{"formula": "CsCl-type lead selenide", "case": "at 4 GPa", "xc": "SCAN", "average Fermi velocity [10⁵ m/s]": 5.426}
{"formula": "Ga5H9", "sg": "I4mm", "case": "at 2 GPa", "xc": "GW (G₀W₀@PBEsol)", "theoretical direct band gap [eV]": 3.535, "50th-percentile optical transition energy [eV]": 6.426}
{"formula": "Ba2UCuS6", "sg": "Fm-3m", "xc": "GGA-PBEsol", "density [g cm⁻³]": 5.512, "average nearest-neighbour interatomic distance [Å]": 2.601, "unit-cell edge length a [Å]": 9.748, "mean distance between the copper site and the 6 closest atoms [Å]": 2.375}
{"formula": "tungsten mononitride", "sg": "P63mc, No. 186", "xc": "LDA (VWN)", "density of states within about 0.2 eV of the Fermi energy [states/eV per atom]": 0.701, "average Fermi velocity [10⁵ m/s]": 3.924}
{"formula": "potassium oxopentachloromolybdate(V)", "sg": "I4mm, No. 107", "case": "-3% uniaxial strain along [100], other dimensions held", "xc": "GGA-PBEsol", "remark": "doubtful", "me* [m_0]": 1.47}
{"formula": "Cs2AlH5", "sg": "P4/mmm, No. 123", "xc": "PBEsol+SOC", "me* [m_0]": 0.53}
{"formula": "W2CrTe4Se2", "sg": "P3m1, No. 156", "case": "spins alternating (10-10) planes", "xc": "r²SCAN+rVV10", "remark": "doubtful: the cells may differ in a second way, such as a distortion that only some of them made, so their differences needn't come from the stated change", "E − E(FM start) [meV per Cr atom]": -132.1}
{"formula": "BiTeF", "sg": "P3m1, No. 156", "xc": "TASK", "theoretical electronic band gap [eV]": 1.83}
{"formula": "Mg8TiSi3O16", "sg": "Pm, No. 6", "xc": "GGA-PBEsol", "atomic volume [Å3/atom]": 10.6}
{"formula": "Ni4Cu3", "sg": "I4/mmm, No. 139", "case": "on the lattice of Zn4Cu3", "xc": "HSE", "remark": "doubtful: it relaxed to a cell whose proportions differ from the given one's by over 8%", "density of states within about 0.2 eV of the Fermi energy [states/eV per atom]": 0.304, "spin polarization around the Fermi energy [%]": -20.25, "largest local spin magnetic moment μ_spin [μ_B]": 0.936}
{"formula": "LuZrFeGe2", "sg": "C2/m, No. 12", "xc": "r²SCAN", "ΔHf [eV atom⁻¹]": -0.60}
{"formula": "C2H6Cd", "sg": "P21/c, No. 14", "case": "at 2 GPa", "xc": "HSE06+D3", "unit-cell edge length a [Å]": 6.850, "cell length b [Å]": 7.405, "cell parameter along the c axis [Å]": 7.265, "density [g cm⁻³]": 2.866, "average nearest-neighbour interatomic distance [Å]": 1.205, "smallest first-neighbour distance of cadmium [Å]": 2.126}
{"formula": "magnesium titanate", "sg": "Cmcm, No. 63", "xc": "WC", "me* [m_0]": 1.09}
{"formula": "Ba2Sc2O5", "sg": "P21/c", "xc": "GGA-PBEsol", "strong-absorption onset (α = 10 μm⁻¹) [eV]": 4.922, "power reflection coefficient at 589 nm [%]": 10.25, "refractive index at 589 nm": 1.942, "imaginary part of the refractive index at 589 nm": 0.000, "refractive index at 193 nm": 2.195, "imaginary part of the refractive index at 193 nm": 1.206}
{"formula": "WMo2CrC4", "sg": "Imm2, No. 44", "case": "Imm2 order with 67% unlike pairs", "xc": "SCAN+rVV10", "density of states within about 0.4 eV of the Fermi energy [states/eV per atom]": 0.244}
{"formula": "ordered Ge0.875Si0.125", "sg": "Cm, No. 8", "case": "+1.5% uniaxial strain along [100]", "xc": "r²SCAN", "atomic volume [Å3/atom]": 22.6}
{"formula": "NiAu2Sn4", "sg": "R-3m, No. 166", "xc": "r²SCAN", "theoretical electronic band gap [eV]": 0.00}
{"formula": "LiCuAlGaSe4", "sg": "Aem2", "xc": "PET-OMAD-S (machine-learned potential)", "shear modulus (VRH average) [GPa]": 21.94, "modulus of elasticity (Hill average) [GPa]": 57.89, "highest phonon frequency at q = 0 for the cell used in the calculation [cm-1]": 387.4, "energy difference ΔE with respect to the I-4 ordered configuration [meV atom⁻¹]": -1.255, "Voigt-Reuss-Hill Poisson ratio ν_VRH": 0.319, "longitudinal sound velocity vl (polycrystalline) [km s⁻¹]": 4.250}
{"formula": "VNb2Cr2N5", "sg": "Imm2", "xc": "r²SCAN", "density of states within about 0.2 eV of the Fermi energy [states/eV per atom]": 0.381, "spin polarization around the Fermi energy [%]": -8.34, "largest local spin magnetic moment μ_spin [μ_B]": 2.669}
{"formula": "nickel", "case": "+1.5% uniaxial strain along [111], other dimensions held", "xc": "TPSS", "net magnetization [Bohr magnetons per atom]": 0.66, "experiment": "unstrained Ni (Fm-3m): saturation moment per atom = 0.6 μB (bulk)"}
{"formula": "CsBi2NbSe6", "sg": "C2/m, No. 12", "xc": "GW (G₀W₀@r²SCAN)", "theoretical electronic band gap [eV]": 1.28}
{"formula": "Ag2CuNTe4", "sg": "I-42m", "xc": "OFR2", "density of states within about 0.4 eV of the Fermi energy [states/eV per atom]": 0.650}
{"formula": "Mg4CdSnS6", "sg": "P2/m, No. 10", "xc": "GGA-PBEsol", "bulk modulus B [GPa]": 75}
{"formula": "Cd2GeO4", "sg": "Pbam", "xc": "GGA-PBEsol", "Debye temperature from elastic constants [K]": 398.9, "reciprocal of the direction-averaged inverse hole effective mass [m_0]": 2.068}